{"formula": "GeZr", "sg": "Pnma, #62", "case": "Ta incorporated on the Zr sublattice (TaZr), 1 out of 16", "xc": "GGA-PBEsol", "remark": "doubtful: the average over energy may be far from the value at the Fermi level itself, and can even change the other way", "electronic density of states near the Fermi level (within about 0.4 eV) [states/eV per atom]": 0.320}
{"formula": "Al3IrTi2", "sg": "P6_3/mmc, #194", "case": "neutral Ti vacancy (VTi), supercell size: 36 atoms", "xc": "GGA-PBEsol", "electronic density of states near the Fermi level (within about 0.4 eV) [states/eV per atom]": 0.912, "near-E_F spin polarization [%]": 1.83, "total spin moment m_s of the cell [μB]": 2.335, "max. atomic spin moment m_s [μB]": 0.296}
{"formula": "MoN3NbZr", "sg": "P-3m1, #164", "case": "In incorporated on the Mo sublattice (InMo), 1 out of 8", "xc": "r2SCAN+D3(BJ)", "electronic density of states near the Fermi level (within about 0.4 eV) [states/eV per atom]": 0.382}
{"formula": "V3Mo5N8", "sg": "P2/m", "case": "neutral N vacancy (site 2 of 4), 32-atom cell", "xc": "r2SCAN+SOC", "electronic density of states near the Fermi level (within about 0.4 eV) [states/eV per atom]": 0.384}
{"formula": "Sc2Co7NiAl2", "sg": "P21", "case": "middle pair", "xc": "HSE06 hybrid DFT", "electronic density of states near the Fermi level (within about 0.4 eV) [states/eV per atom]": 0.321, "near-E_F spin polarization [%]": 1.38, "total spin moment m_s of the cell [μB]": 24.98, "max. atomic spin moment m_s [μB]": 1.990}
{"formula": "Ge2Si7Sn3", "sg": "Cm, #8", "case": "neutral Sn vacancy (VSn) (next to 1 Ge, 1 Si and 2 Sn), supercell size: 36 atoms", "xc": "AM05", "electronic density of states near the Fermi level (within about 0.4 eV) [states/eV per atom]": 0.139}
{"formula": "GaPt6Ta", "sg": "P4/mmm, #123", "xc": "rMS-RPBEl", "electronic density of states near the Fermi level (within about 0.4 eV) [states/eV per atom]": 0.318}
{"formula": "Al2C4Ta5Ti", "sg": "P3m1, #156", "case": "Ga incorporated on the Al sublattice (GaAl) (next to 6 Al and 6 Ta), 1 out of 8", "xc": "r2SCAN+rVV10", "electronic density of states near the Fermi level (within about 0.4 eV) [states/eV per atom]": 0.269}
{"formula": "As2HfSb2Zr3", "sg": "P3m1, #156", "xc": "BEEF-vdW", "electronic density of states near the Fermi level (within about 0.4 eV) [states/eV per atom]": 0.334}
{"formula": "Y4Fe4InGa", "sg": "C2/m", "xc": "r2SCAN meta-GGA", "electronic density of states near the Fermi level (within about 0.4 eV) [states/eV per atom]": 0.813, "polycrystalline shear modulus in the Voigt-Reuss-Hill approximation [GPa]": 38.26, "Young's modulus (Voigt–Reuss–Hill average) [GPa]": 100.0, "formation energy referenced to the Cmmm phases of Y2Fe2In and Y2Fe2Ga [meV/atom]": 8.766, "Voigt-Reuss-Hill Poisson ratio ν_VRH": 0.307, "polycrystalline longitudinal sound velocity [km s⁻¹]": 4.656}
{"formula": "Hf2TiTaN", "sg": "P4/mmm", "xc": "HSEsol", "electronic density of states near the Fermi level (within about 0.4 eV) [states/eV per atom]": 0.481}
{"formula": "Ir2RhGa4", "sg": "I4/mmm", "case": "Ru substituting for Rh, 1 in 4", "xc": "BEEF-vdW", "electronic density of states near the Fermi level (within about 0.4 eV) [states/eV per atom]": 0.428}
{"formula": "La3N6V2", "sg": "I4/mmm, #139", "xc": "HSEsol", "electronic density of states near the Fermi level (within about 0.4 eV) [states/eV per atom]": 0.160}
{"formula": "Ti2Ir2SiGe", "sg": "P-6m2", "xc": "mBEEF", "electronic density of states near the Fermi level (within about 0.4 eV) [states/eV per atom]": 0.618}
{"formula": "GaNiZn", "sg": "Pmmm, #47", "xc": "HSEsol", "electronic density of states near the Fermi level (within about 0.4 eV) [states/eV per atom]": 0.288}
{"formula": "AgHfZn14", "sg": "Amm2, #38", "case": "neutral Zn vacancy (VZn) (next to 14 Zn), supercell size: 32 atoms", "xc": "optB88-vdW", "electronic density of states near the Fermi level (within about 0.4 eV) [states/eV per atom]": 0.299}
{"formula": "Ga8N3P3Sb2", "sg": "Pm, #6", "xc": "GGA-PBEsol", "electronic density of states near the Fermi level (within about 0.4 eV) [states/eV per atom]": 0.087}
{"formula": "FeNbRh6", "sg": "P4/mmm, #123", "case": "Ni incorporated on the Fe sublattice (NiFe), 1 out of 4", "xc": "r2SCAN+rVV10", "electronic density of states near the Fermi level (within about 0.4 eV) [states/eV per atom]": 0.833, "near-E_F spin polarization [%]": -3.52, "total spin moment m_s of the cell [μB]": 13.78, "max. atomic spin moment m_s [μB]": 3.453}
{"formula": "Au3Cu3PdSn5", "sg": "Cm, #8", "xc": "HSE06 hybrid DFT", "electronic density of states near the Fermi level (within about 0.4 eV) [states/eV per atom]": 0.311}
{"formula": "CuPt3", "sg": "C2/m, #12", "case": "neutral N interstitial (N_{i}), supercell size: 36 atoms", "xc": "HSEsol", "electronic density of states near the Fermi level (within about 0.4 eV) [states/eV per atom]": 0.630}
{"formula": "Al3Ca3Sn2Zn", "sg": "P31m, #157", "case": "Sb incorporated on the Sn sublattice (SbSn), 1 out of 12", "xc": "GGA-PBEsol", "electronic density of states near the Fermi level (within about 0.4 eV) [states/eV per atom]": 0.356}
{"formula": "AuGaLa6", "sg": "C2/m, #12", "xc": "AM05", "electronic density of states near the Fermi level (within about 0.4 eV) [states/eV per atom]": 1.107}
{"formula": "CaPt5Sb", "sg": "P-1, #2", "case": "neutral Pt vacancy (VPt) (12-fold site), supercell size: 42 atoms", "xc": "r2SCAN meta-GGA", "electronic density of states near the Fermi level (within about 0.4 eV) [states/eV per atom]": 0.543}
{"formula": "Ge2RuV5", "sg": "P-4m2, #115", "case": "Pd incorporated on the Ru sublattice (Pd_{Ru}), 1 out of 4", "xc": "GGA-PBEsol", "electronic density of states near the Fermi level (within about 0.4 eV) [states/eV per atom]": 0.667}
{"formula": "Co2Fe2Ga2IrNi", "sg": "P-4m2, #115", "case": "Ge incorporated on the Ni sublattice (GeNi), 1 out of 4", "xc": "GGA-PBEsol", "electronic density of states near the Fermi level (within about 0.4 eV) [states/eV per atom]": 0.828, "near-E_F spin polarization [%]": -48.30, "total spin moment m_s of the cell [μB]": 34.95, "max. atomic spin moment m_s [μB]": 2.852}
{"formula": "BaSnZnSb2", "sg": "Cc", "case": "neutral Ba vacancy, 30-atom cell", "xc": "HSE12s", "remark": "doubtful", "electronic density of states near the Fermi level (within about 0.4 eV) [states/eV per atom]": 0.169}
{"formula": "MgPd12Sc3", "sg": "P4/mmm, #123", "xc": "SOGGA", "electronic density of states near the Fermi level (within about 0.4 eV) [states/eV per atom]": 0.797}
{"formula": "ScRuGa", "sg": "P-62m", "case": "neutral Sc-on-Ru antisite, 27-atom cell", "xc": "HSE06 hybrid DFT", "electronic density of states near the Fermi level (within about 0.4 eV) [states/eV per atom]": 0.392}
{"formula": "CMn4", "sg": "Pm-3m, #221", "xc": "GGA-PBEsol", "remark": "doubtful", "electronic density of states near the Fermi level (within about 0.4 eV) [states/eV per atom]": 0.870, "near-E_F spin polarization [%]": 44.46, "max. atomic spin moment m_s [μB]": 3.140}
{"formula": "BaPt2Zn2", "sg": "I4/mmm, #139", "case": "neutral H interstitial (H_{i}), supercell size: 25 atoms", "xc": "GGA-PBEsol", "electronic density of states near the Fermi level (within about 0.4 eV) [states/eV per atom]": 0.365}
{"formula": "Cr2Ta", "sg": "Fd-3m, #227", "case": "Mo incorporated on the Cr sublattice (MoCr), 1 out of 16", "xc": "r2SCAN meta-GGA", "electronic density of states near the Fermi level (within about 0.4 eV) [states/eV per atom]": 0.959}
{"formula": "Ag2Pd5Ta", "sg": "Fmmm, #69", "xc": "MGGAC", "electronic density of states near the Fermi level (within about 0.4 eV) [states/eV per atom]": 0.411}